According to harmonic transition-state theory on r2SCAN+rVV10//rev-vdW-DF2, the reaction Ti(CH3)2Cp2* + H* → Ti(CH3)Cp2* + CH4* on Si/Ti-terminated Ti5Si3(0001) (remark: the same calculation in rev-vdW-DF2 missed its lab check on barriers; run without spin, with rev-vdW-DF2's change with spin added; the program warned about an electronic state; an adsorbate's ring lies on the surface, and has nearly left its metal) has a 300 °C reverse rate constant per site at unit coverages, log10(k/s⁻¹) of -20.0. At the HSE06 level, the •Ga≡N3 defect near the interface of SiO2 on polar-face GaN (0.7 Å into the GaN from interface 1, the Ga face, (0001), of GaN against SiO2, total charge 0, reaction: Ga-H + HF → Ga-F + H2) (remark: one path at one site in one model; an end point may not be fully relaxed; not checked against measurements) shows a reaction energy referenced to isolated reactants, with the products fully separated of -0.58 eV. At the HSE06 level, sodium at the aluminum position (NaAl) in wurtzite AlN (P63mc) (remark: the host's gap may be too narrow) shows a (1+/0) CTL above the VBM of 0.89 eV, a (1+/0) CTL below the CBM of 4.70 eV, a (0/1-) CTL above the VBM of 1.35 eV and a (0/1-) CTL below the CBM of 4.25 eV. According to HSE06, the silicon-calcium pair (SiZr–CaZr) in monoclinic ZrO2 (charge -1, spin 1/2, about C1 symmetry, nucleus: Si with 4 O at 1.62 to 1.69 Å, part of the defect, 3.0 Å from the atom with the most spin) (remark: this charge is never the stable one; the isotropic part lacks core polarization) has a weakest principal silicon-29 hyperfine coupling of 11.1 MHz, a ²⁹Si hyperfine parameter A2 (principal values ordered by magnitude) of 12.0 MHz and a silicon-29 hyperfine interaction along the principal axis of strongest coupling of 12.6 MHz. At the r2SCAN+rVV10 on rescaled rev-vdW-DF2 geometries level, outward diffusion of N at the stepped Mo(321) surface (the most weakly bound atom of an adsorbed layer of 10.8 N atoms/nm² (6 per cell), with the others left on the surface, from its most stable site 2.15 to 4.3 Å deep to that up to 2.15 Å deep) (remark: not checked against measurements; a whole plane shifted sideways, so it may depend on the slab's size) shows an overall activation energy (no ZPE) of 1.35 eV. At the r2SCAN ΔSCF on r2SCAN+rVV10 geometries level, a surface Si atom (bonded to 3 O, and to O of the adsorbate; 0.1 Å below the adsorbate-free surface's top heavy atom) beside reacted O2 (turned into HO2 (with H from the slab, on Si)) on α-cristobalite SiO2(101) with 4.9 Si-H sites per nm² (surface coverage 0.61 nm⁻²) (remark: its lab check passed, but had no case like this; other products may be lower) shows a Si 2p3/2 binding energy (referenced to the vacuum level of the adsorbate-free surface, calibrated to one measured line) of 108.37 eV, a ΔEB(Si 2p3/2) relative to the substrate line of -0.01 eV, a Si 2p3/2 BE shift from the substrate line (initial-state part only) of -0.08 eV and a Si 2p3/2 XPS shift due to final-state effects, measured from the substrate's own peak of 0.07 eV. At the r2SCAN+rVV10//rev-vdW-DF2 level, the reaction Ir(EtCp)(chd)* + H* → Ir(chd)* + EtCpH* on Ir(100) (EtCpH: 1-ethylcyclopentadiene, chd: 1,3-cyclohexadiene) (remark: this method puts whole depositions too far uphill; an adsorbed state has a lower form, perhaps behind a barrier) shows a ΔrE for separately adsorbed species of -3.65 eV. At the r2SCAN ΔSCF on r2SCAN+rVV10 geometries level, a surface Hf atom (bonded to 6 O, and to N of the adsorbate; 1.8 Å below the adsorbate-free surface's top heavy atom; one of 2 alike) beside the adsorbed product of the step O-H* + Sn(NMe2)4 → O-Sn(NMe2)3* + HNMe2 on hydroxylated m-HfO2(-111) with terminal and bridging OH coverages of 2.3 and 2.3 nm⁻² (surface coverage 0.76 nm⁻²) (remark: its lab check passed, but had no case like this; the product may have lower forms; less sure, as electrons probably drifted into a level that the hole pulls down; less sure for a transition metal in a compound) shows a ΔEB(Hf 4f7/2) relative to the substrate line of 0.06 eV and a Hf 4f7/2 XPS shift due to final-state effects, measured from the substrate's own peak of -0.01 eV. According to rev-vdW-DF2, solid-phase Os3(CO)10ClH (molecular solid crystallizing in P-1, primitive cell containing 2 formula units) has an Os-C bond length (avg.) of 1.921 Å, an Os-Cl bond length (avg.) of 2.465 Å, a mean Os-Os bond length of 2.876 Å, a mean Os···Os distance of bridged pairs of 2.866 Å, a minimum intermolecular Cl–C distance of 3.30 Å and a minimum intermolecular O–C distance of 3.09 Å. According to r2SCAN + harmonic transition-state theory, V_O near the SiO2/4H-SiC interface, polar (0001) and (000-1) faces (3.1 Å into the amorphous SiO2 from interface 1, the Si face, (0001), of 4H-SiC against SiO2, total charge 0, reaction: Si-Si + NH3 → Si-NH2 + H-Si) (remark: one path at one site in one model; the bonds that change differ from those named; an end point may not be fully relaxed; the products have a lower arrangement; only H's modes are counted, with one too many at the saddle; no tunnelling; not checked against measurements) has a factor by which the reverse reaction is faster with hydrogen than with deuterium at 125 °C of 0.7 and a factor by which the reverse reaction is faster with hydrogen than with deuterium at 400 °C of 0.8. According to optB88-vdW//rev-vdW-DF2, SiHF3/ZrSi2(021) (c < a < b setting, Si-terminated) (remark: the same calculation in rev-vdW-DF2 missed its lab check on binding energies) has an adsorption Gibbs free energy ΔG_ads(T, p) at T = 200 °C and p = 10 Pa, harmonic approximation of 0.82 eV, an adsorption Gibbs free energy ΔG_ads(T, p) at T = 300 °C and p = 10 Pa, harmonic approximation of 1.03 eV and an adsorption Gibbs free energy ΔG_ads(T, p) at T = 400 °C and p = 10 Pa, harmonic approximation of 1.24 eV. According to ωB97M-V//r2SCAN+rVV10, the ligand transfer F* + Zn(CH3)2 → CH3* + ZnF(CH3), which hands CH3 to the added Al atom (originally bonded to 5 F) on α-AlF3(01-12) + 1 AlF3 (surface area of 1.92 nm² per cell) (remark: r2SCAN+rVV10 missed its lab check on barriers) has an activation energy from the adsorbed state of 1.38 eV, an ETS − E_separated reactants of 0.42 eV and an energy barrier of the back reaction from the adsorbed products of 1.30 eV. According to B3LYP-D4/C-PCM, the second intermediate in the aqueous cleavage of the Ge-Ge bond of Ge(OH)3-GeH3 (a cluster model of germanium) by OH⁻ with N(CH3)4⁺ (3 further explicit waters, etchant at 1 mol/L, its parts already together, associative path; at this point: with the bond broken and a new group on the center) has a Ge(central)–Ge(leaving) bond length of 3.929 Å. At the r2SCAN + Landauer transport level, P replacing Ti at the (101) twin boundary of C54-type TiSi2 (coverage of 2.49 solute atoms per nm², with c the longest axis and a the shortest) (remark: this method missed its lab check on pure metals' clean boundaries; the solute changed the boundary's structure; may not be converged) shows an impurity-induced excess boundary resistance (resistance × area) of 0.172 fΩ m², an areal resistance of 1.15 fΩ m², a mean reflection coefficient for electrons of 42.6 % and a specific Landauer conductance (per unit area) of 0.3693 ×10¹⁵ S/m². At the ωB97M-V/C-PCM//B3LYP-D4 level, aqueous H2O2–NH3 oxidation of the Ge–H bond of GeH2(SiH3)–H as a molecular model of SiGe (one-step oxidation mechanism, with 3 additional explicit waters, etchant as a preformed complex at 1 M) (remark: this method missed its lab check; B3LYP-D4 and ωB97M-V disagree, so the saddle may be misplaced; probably too high, as this functional overestimates saddles with a long O-O bond; ωB97M-V's barriers for Ge and SiGe are far above those from measured etch rates) shows a Gibbs energy of activation at 25 °C taken as the largest increase from the reactants or any preceding minimum of 170.5 kJ mol⁻¹ and a log10 of the per-bond transition state theory rate in s⁻¹ at 25 °C with 1 M preformed etchant complex of -17.1. According to harmonic transition-state theory on optB88-vdW//rev-vdW-DF2, the dissociation of adsorbed HI into adsorbed H and I on Ru(0001) with 9.8 preadsorbed CO per nm² (in-plane cell area 1.02 nm²) (remark: the same calculation in rev-vdW-DF2 missed its lab check on clean surfaces' barriers; any barrier to entering the layer is left out; the saddle is mainly another motion than the bond's breaking) has a log10 of the probability of reaction per impinging gas molecule at 300 °C, provided the layer does not block it of 0.0. At the r2SCAN-D4//ωB97X-D3(BJ) level, gaseous MgCp(iPr) (name: (cyclopentadienyl)(isopropyl)magnesium) (remark: not checked against measurements; the ion is at best metastable) shows an adiabatic electron affinity (AEA) of 0.10 eV and an anion vertical electron detachment energy (VEDE) of 0.53 eV. At the optB88-vdW//rev-vdW-DF2 level, CO-precovered (3.6 nm⁻²), Si-terminated CoSi2(111) with adsorbed SiH2CH3 (in-plane cell area 1.12 nm²) (remark: the same calculation in rev-vdW-DF2 missed its lab check on clean surfaces) shows a ΔE_form with CH4, SiH4 and H2 gases as the energy reference of -0.36 eV and a change in E_ads with respect to the pristine surface (positive = less strongly bound) of 0.22 eV. According to PBEsol + harmonic transition-state theory on rescaled r2SCAN geometries and vibrations, B_i diffusion in NbSi2 (P6222) (direction of minimum diffusion coefficient: [001]) (remark: not checked against measurements) has a log₁₀ D (D in m²/s) at 100 °C of -38.5, a log₁₀ D (D in m²/s) at 400 °C of -23.9, a log₁₀ D (D in m²/s) at 800 °C of -17.2, an Arrhenius activation energy Ea of diffusion at 400 °C of 2.42 eV and a log10 of the diffusion pre-exponential factor D0 (m²/s) at 400 °C of -5.8. At the HSE06 level, a Ga vacancy near the interface of SiO2 on the polar faces of Al0.25Ga0.75N (5.8 Å into the Al0.25Ga0.75N from interface 1, the metal face, (0001), of Al0.25Ga0.75N against SiO2, at a site bonded to 4 N) (remark: one site in one model; not converged with the cell's size; an unsure charge correction; this method missed its lab check) shows a thermodynamic charge-state transition energy (-1/-2) from the valence band top of Al0.25Ga0.75N of 1.94 eV, an EC − Et (-1/-2, Al0.25Ga0.75N) of 1.78 eV, a -1/-2 trap level above the valence band edge of amorphous SiO2 of 2.84 eV, an E_CBM(a-SiO2) − ε(-1/-2) of 4.64 eV, a thermodynamic charge-state transition energy (-2/-3) from the valence band top of Al0.25Ga0.75N of 2.29 eV and an EC − Et (-2/-3, Al0.25Ga0.75N) of 1.43 eV. According to r2SCAN+rVV10, a C atom (in a molecule with no bond to the surface; bonded to 3 H and C) of intact adsorbed BuNH2 on hydroxylated α-Al2O3(0001), with 15.3 bridging OH per nm² (coverage 0.73 per nm²) has an internuclear distance of the carbon-hydrogen bond of 1.09 Å, an interatomic distance between bonded C atoms of 1.52 Å and a height relative to the topmost heavy atom of the surface before adsorption of 3.4 Å. According to LC-ωPBE-D3(BJ)/SMD//B3LYP-D4, wet-etch cleavage of the B–N linkage in B(NH2)(OH)–NHB(NH2)2 by HF in aqueous solution, a cluster model for boron nitride (associative pathway, 3 additional explicit waters, etchant concentration 1 mol/L) (remark: this method missed its lab check) has a Gibbs energy ΔG of the post-reactive complex relative to the reactants at infinite separation (25 °C) of -56.2 kJ mol⁻¹. At the rev-vdW-DF2 level, the surface reaction CH3CH* → CH2CH* + H* over θ-CuAl2(101) (Al/Cu termination) (remark: not checked against measurements) shows a ΔrE for separately adsorbed species of 0.05 eV. According to RPBE//rev-vdW-DF2, the reaction Sc(Me-amd)3* + H* → Sc(Me-amd)2* + HMe-amd* on Al/Sc-terminated Al3Sc(111) precovered with 6.9 H per nm² (2.03 nm² cell, HMe-amd: N,N'-dimethylacetamidine, Me-amd: N,N'-dimethylacetamidinate) (remark: the search may have missed a lower arrangement of the layer; the barrier may be too low, as DFT didn't follow the whole path; a lower path may have been missed; only an estimate, as no saddle converged) has an energy barrier measured from the isolated adsorbed reactants of 0.99 eV.